Computed values

SnPt3K2S6 (space group R-3m), (0001) facet by r2SCAN+rVV10 → surface energy 0.25 J/m^2
Ga8Te7Se5 (space group Pm) by r2SCAN+rVV10 → incompressibility 26 GPa